Calculated properties

According to r2SCAN+rVV10//rev-vdW-DF2, IrCl(CO)3* → IrCl(CO)2* + CO* on CH3-precovered Ir(111) (5.8 CH3/nm²) (slab area 1.03 × 10⁻¹⁴ cm² per cell) (remark: the same calculation in rev-vdW-DF2 missed its lab check on clean surfaces' barriers; the saddle has no imaginary mode on a rigid slab; the layer rearranges into a higher form than its reference, and a lower one may exist) has an apparent activation barrier, referenced to the gas-phase reactant of -2.62 eV and an ETS(covered) − ETS(clean), both relative to the gas phase of 1.31 eV.
At the r2SCAN on HSE06 geometries level, Ir on Si's site in beta-Si3N4 (P63/m) (charge 0, spin 1/2, about Cs symmetry, nucleus: Si with 4 N at 1.69 to 1.74 Å, 3.13 Å from the atom with the most spin, mean of 2 alike) (remark: the isotropic part lacks core polarization) shows an isotropic ²⁹Si hyperfine parameter A_iso of -28.3 MHz and an axial spin-dipolar term b of the ²⁹Si A-tensor (A∥ = a_iso + 2b) of -1.94 MHz.
According to PBEsol (partly with r2SCAN force constants) + T-matrix, interstitial Al in cubic BAs (F-43m) (charge +1) (remark: not checked against measurements; rough, as its electronic state depends on the k-points; the force constants are rough) has a lowest resonance frequency in phonon scattering from the phase shifts, including broad resonances of 6.1 THz.
According to binary-encounter-Bethe (BEB) theory on G0W0 levels//ωB97X-D3(BJ), gaseous Y(OH)3 (name: trihydroxoyttrium) (remark: not checked against measurements) has a total EI cross section (12 eV) of 0.448 Å², a total EI cross section (15 eV) of 1.80 Å², a total EI cross section (20 eV) of 4.11 Å², a total EI cross section (30 eV) of 7.12 Å², a total EI cross section (50 eV) of 10.1 Å² and a total EI cross section (70 eV) of 11.0 Å².
According to LC-ωPBE-D3(BJ)/SMD//B3LYP-D4, the oxidation of the Si–H bond in the silicon cluster model SiH(SiH3)F–H by aqueous H2O2 (3 extra explicit H2O, [etchant] = 1 M, multistep oxidation pathway) (remark: this method missed its lab check) has a ΔGRC relative to isolated reactants (T = 25 °C) of 25.6 kJ/mol, a free energy of the adduct intermediate relative to the isolated reactants at 25 °C of 45.1 kJ/mol, a relative Gibbs energy of TS2 at 25 °C (forming H-O, breaking Si-H and O-O, transferring H, separated reactants = 0) of 130.6 kJ/mol and a Gibbs free energy of the product complex relative to the separated reactants at 25 °C of -423.9 kJ/mol.
According to PBEsol, the (312) surface of W (tungsten) (Im-3m, #229) (non-reconstructed, misoriented from the (211) plane) (remark: not checked against measurements) has a γ_surf of 3.88 J/m². Experimentally, W (Im-3m) has a mean surface energy of 3 J/m².
According to DD-PBE0 + transition-state theory with r2SCAN prefactors, H_i defect in amorphous Sn-Zn oxide, cation ratio Sn:Zn = 1:1 (independent structural model 6 with 155 atoms) (remark: a learned potential made the glass; the activation energy is too high, to judge by measurements on In-Ga-Zn oxides) has a log10 of the defect diffusion coefficient in cm²/s for charge state +1 at 100 °C of -16.6, a log10 of the defect diffusion coefficient in cm²/s for charge state +1 at 200 °C of -13.3, a log10 of the defect diffusion coefficient in cm²/s for charge state +1 at 300 °C of -11.2 and a log10 of the defect diffusion coefficient in cm²/s for charge state +1 at 400 °C of -9.7.
According to PBEsol ΔSCF on r2SCAN+rVV10 geometries, a C atom (in C4H12NSi; bonded to 3 H and C; one of 2 alike) of the adsorbed product of the step O-H* + SiH2(NEt2)2 → O-SiH2(NEt2)* + HNEt2 on chlorinated α-Al2O3(0001) (5.1 terminal Cl/nm², 5.1 bridging OH/nm²) (at a coverage of 0.73/nm²) (remark: its lab check passed, but had no case like this; the product may have lower forms) has a C 1s binding energy (referenced to the vacuum level of the adsorbate-free surface, calibrated to one measured line) of 290.54 eV.
According to RPBE//r2SCAN+rVV10, the reaction AsH3(g) + CH3* → AsH2* + CH4(g) (exchange with a surface group; the molecule's H atom bonds to the surface group's C atom, and the rest of the molecule stays on the surface) at a surface In atom on otherwise clean InP(111)A 2×2 surface (neighbouring P capped by H, 1.80 nm² simulation cell) (remark: not checked against measurements) has an E_ads before reaction (negative = bound) of 0.00 eV, a reaction energy ΔE, separated reactants → separated products of -1.09 eV, an energy change from separated reactants to products still adsorbed on the surface of -0.99 eV and a ΔE_des of the gaseous product of -0.10 eV.
According to HSE06 ΔSCF on r2SCAN+rVV10 geometries, a Si atom (in Cl4Si2; bonded to Cl and Si, and to 2 O of the surface) of reacted Si2Cl6 (split into Cl4Si2 (on O) and 2 × Cl (on Hf)) on hydroxylated monoclinic HfO2(-111), with 2.3 terminal OH, 2.3 bridging OH and 2.3 H2O per nm² (coverage 0.76 per nm²) (remark: its lab check passed, but had no case like this; other products may be lower) has a Si 2p3/2 binding energy (referenced to the vacuum level of the adsorbate-free surface, calibrated to one measured line) of 107.31 eV.
According to r2SCAN, solute K atoms in Ag (silver) (Fm-3m, #225) (remark: this method missed its lab check on differences between solutes) has an equilibrium activation energy for diffusion by the vacancy mechanism, relative to its most stable site of 1.05 eV.
According to LAK on r2SCAN geometries, a Zn atom (neighbours O at 1.96, 1.98, 2.01, 2.08 and 2.28 Å; nearest metal Ga at 2.86 Å; 4.99 Å from the defect) at an O vacancy holding one H (charge 0; as H on metal; the missing O was bonded to 1 In, 1 Ga and 1 Zn; nearest metals Ga at 2.1 Å, Zn at 2.2 Å, In at 2.2 Å, Zn at 3.3 Å and Zn at 3.5 Å) in amorphous In-Ga-Zn-O (In:Ga:Zn = 1:3:6) (remark: a learned potential made the glass; it may ionize in a larger cell; this form is never the stable one in HSE06) has a s-projected atomic spin population (PAW sphere) of 0.007 electrons, a np↑ − np↓ within the atomic PAW sphere of 0.003 electrons and a d contribution to the atomic spin moment inside the PAW sphere of 0.000 electrons.
At the rev-vdW-DF2//r2SCAN+rVV10 level, the reaction Hf* + 4 F* + Si(CH3)3(OCH3)(g) → Hf vacancy + HfF3(OCH3)(g) + SiF(CH3)3(g) at a top Hf atom (originally bonded to 6 F) on HfF4(-111) (periodic surface cell, 1.78 nm² in area) (remark: r2SCAN+rVV10 missed its lab check on which materials etch) shows a net reaction energy per atom removed of 2.18 eV.
At the HSE06-D3(BJ) on r2SCAN+rVV10 geometries level, a bilayer of GaSe-type GaInS2 (S-Ga-In-S from the bottom) on SnSe2 sliding from AbC AccA to AbC BaaB stacking (atomic planes listed from the bottom, A/B/C for anions, layers strained to share one in-plane unit cell) (remark: not checked against measurements) shows a change in the vacuum-to-vacuum electric potential difference, top minus bottom of -24.3 mV and a 2D ferroelectric polarization (half the magnitude of the out-of-plane dipole change per area on switching) of 0.108 pC/m.
At the RPBE//r2SCAN+rVV10 level, the removal of one surface atom as GaF3(g) on GaN(0001), with three F for every four top Ga atoms, after adsorbing 1.9 HF per nm² (1.05 nm² cell) (remark: not checked against measurements; a rebuilt layer, which a real surface needn't reach; an upper bound; the polar slab has an unscreened field) shows a minimum removal energy over the sites sampled, any ligands coming from the surface of 2.96 eV.
At the PBEsol level, the band of the O-H stretch of weakly hydrogen-bonded OH bonded to Si (the lower in wavenumber of 2 such; one mode per cell) at the reacting site before the step O-HfI3* + H2O → O-HfI2(OH)* + HI (earlier: HfI4 binds at O-H and loses I as HI) on hydroxylated (101) face of α-cristobalite SiO2 with 4.9 OH nm⁻² present as single silanols (computational cell 1.6 nm² in area) shows an average bond length for the stretching mode of 0.983 Å.
At the PBE0-D3(BJ)//ωB97X-D3(BJ) level, the pre-reaction complex of the gas-phase protolysis W(OH)3F3 + H2O → W(OH)4F2 + HF (calculated as a singlet) (remark: not checked against measurements) shows a relative enthalpy at 298 K (vs. separated reactants) of -42.1 kJ/mol.
At the r2SCAN level, the S-N pair (S_O–N_O) in beta-gallium oxide (charge +3, on the O site with 3 Ga at 1.84 to 1.94 Å, atom: N with 1 S at 1.62 Å and 3 Ga at 1.95 to 2.26 Å, part of the defect) shows a ground-state partial charge on nitrogen from Bader analysis of -1.53 e.
At the LAK on r2SCAN geometries level, carbon-doped P6₃mc AlN with 1.39% substitution on the aluminum sublattice (6.7×10²⁰ dopant atoms/cm³) (neutral dopants in periodic images, cell of undoped host at r2SCAN, Cs, no SOC) (remark: not checked against measurements; another form is close in energy, and other methods may prefer it) shows a calculated centroid of the second-lowest majority-spin impurity band in the band gap, measured from the valence band maximum of 2.76 eV, a calculated onset of the second-lowest majority-spin impurity band in the band gap above the VBM of 2.74 eV, a calculated E_top − E_VBM of the second-lowest majority-spin impurity band in the gap of 2.76 eV, an occupancy of the second-lowest majority-spin band of impurity states in the forbidden gap of 100 %, a share on C of the second-lowest majority-spin impurity band in the gap of 51 % and a proportion of the second-lowest in-gap impurity band localised on the neighbours of C (majority spin) of 24 %.
At the r2SCAN level, a Ga atom (bonded to 4 O; 3.55 Å from the defect) at interstitial H (charge -1; as H on metal; nearest metals In at 1.8 Å, In at 2.0 Å, Ga at 2.8 Å, Ga at 2.8 Å and In at 3.2 Å) in amorphous InGaO_x (In/Ga = 1/5) (remark: such values missed their lab check; a learned potential made the glass; usually not the lowest form at this charge; includes a lasting rearrangement of the glass) shows a ⁷¹Ga quadrupolar coupling constant C_Q of 8.7 MHz and an EFG asymmetry parameter η of 0.49.
According to ωB97M-V/C-PCM//B3LYP-D4, the aqueous oxidation of the Si-H bond of Si-H at a corner of a ten-atom cage cut from silicon and capped with H, as on a (111) face (a cluster model of silicon) by H2O2 with HCl (concerted oxidation pathway, 3 extra explicit waters, 1 mol L⁻¹ pre-associated etchant) (remark: this method missed its lab check) has a ΔGRC relative to isolated reactants (T = 25 °C) of 36.0 kJ/mol and a Gibbs free energy of the product complex relative to the separated reactants at 25 °C of -392.2 kJ/mol.
According to harmonic transition-state theory on RPBE//rev-vdW-DF2, HCOOH* → CHOH* + O* on Rh(211) at a MeCp precoverage of 1.7 nm⁻² (slab area 1.78 × 10⁻¹⁴ cm² per cell) (remark: the layer has a lower arrangement that the search missed; any barrier to entering the layer is left out) has a log10 of the reactive sticking probability at 300 °C, assuming no blocking by the layer of -11.3.
At the B3LYP-D4/C-PCM level, the second TS in the cleavage of the Si-N bond of Si(NH2)(OH)2-NH2 by H3PO4 with H3O⁺ in water (cluster model of Si₃N₄) (3 further explicit waters, etchant at 1 mol/L, its parts already together, associative path; at this point: Si-N breaks and H transfer) shows a Si–N distance to the leaving group of 2.896 Å and a magnitude of the imaginary frequency ν‡ of 149 cm^-1.
At the CCSD(T)//ωB97X-D3(BJ) level, gaseous Mo(acac) (name: (acetylacetonato)molybdenum) (remark: not checked against measurements; a ground state's spin is unsure) shows a vertical IE of 5.83 eV, an adiabatic ionization energy of 5.42 eV, an electron affinity (vertical) of 0.49 eV, an electron affinity (adiabatic) of 0.88 eV and a vertical photodetachment energy of the anion of 1.06 eV.
At the r2SCAN+rVV10 with HSE06 band edges level, a Co-on-Mg substitution in ordered Mg0.75Cd0.25Te (P-43m, #215) (alloy with ordered site occupancies) (remark: not converged with the cell's size; spin-orbit coupling matters here, and is left out; less sure for a partly filled d or f shell; a charge may not be stable; the host's gap may be too narrow; this method missed its lab check) shows a transition level ε(+1/0) measured from the VBM of 0.01 eV and a donor ionization energy (+1/0) of 2.74 eV.
According to HSE06, Ag on Hf's site in HfZrO4 (Pc) (net spin 1 μB at charge 0 and 0 μB at charge -1) (remark: such energies were too low in their lab check) has a vertical photoluminescence energy for electron capture at charge 0 of 3.10 eV and a vertical photoionisation energy for electron release from charge state -1 of 5.40 eV.
According to ωB97M-V//r2SCAN+rVV10, the reaction Sn(NH2)* + 3 F* → Sn vacancy + SnF3(NH2)(g) at a top Sn atom (originally bonded to 6 F) on SnF4(001) (periodic surface cell, 1.65 nm² in area) (remark: not checked against measurements) has a desorption energy (E_des) of the etch product of 4.54 eV.
According to HSE06, N on O's site next to N on O's site in HfSiO4 (I41/amd) (in its lowest form at each charge) (remark: the pair may not be bound; not checked against measurements) has a P_min (q = -2, EF at VBM), lowest principal value of the elastic dipole tensor Pij (P > 0 for expansion) of 8.1 eV, a second-largest principal value of the elastic dipole tensor Pij at q = -2 with the Fermi level at the valence band edge (positive sign for expansion) of 9.3 eV and a maximum eigenvalue of the elastic dipole tensor Pij for q = -2 and EF = E_VBM (positive = expansive) of 15.6 eV.
According to harmonic transition-state theory on optB88-vdW//rev-vdW-DF2, the reaction Ni(dmap)2* → Ni(CH3N(CH3)CH2C(CH3)O)(dmap)* + H* on Ni/Si-terminated NiSi(111) precovered with 3.9 I per nm² (1.54 nm² cell, dmap: 1-dimethylamino-2-propoxide) (remark: the same calculation in rev-vdW-DF2 missed its lab check on clean surfaces' barriers; the saddle has no imaginary mode on a rigid slab; may be too fast, as any rise to the separated fragments isn't counted) has a lg(k_fwd/s⁻¹) at 200 °C of -8.6, a lg(k_fwd/s⁻¹) at 300 °C of -4.7 and a lg(k_fwd/s⁻¹) at 400 °C of -1.9.
At the ωB97X-D3(BJ) level, the transition state for protolytic elimination of HCl from VCl4 + (CH3)3CNH2 to form V((CH3)3CNH)Cl3 in the gas phase (doublet pathway) shows a magnitude of ν_imag of 910 cm^-1, a sum of Hirshfeld charges on the atoms of the first reactant of -0.23 e and a Nα − Nβ on the first reactant fragment of 1.02.
According to RPBE, an individual Co adatom on Pt(111) in the presence of 0.25 ML of coadsorbed N (remark: the same calculation in r2SCAN+rVV10 missed its lab check on metal adatoms; the added element's arrangement is assumed) has an adatom adsorption energy, E_ads = E(slab+atom) − E(slab) − E(atom) of -3.140 eV.
At the spin-polarized r2SCAN+rVV10 on geometries relaxed without spin level, a shorted capacitor of polar (Pca21) Hf0.5Zr0.5O2 (001) on Ti-ended TiN(111) and under Mo(110) (8 cation planes thick, ordered alloy, rock-salt TiN and bcc Mo strained to fit the film, abrupt single-domain model, polarization counted from cubic fluorite, polarized toward the top interface) (remark: the same calculation in HSE06 missed its lab check) shows an electron Schottky barrier height with polarization pointing away from the interface of 0.99 eV, a φBn at the interface where P points from the film into the electrode of 1.63 eV, a Φp (P pointing away from the interface) of 3.63 eV and a p-type SBH (polarization into the interface) of 2.99 eV.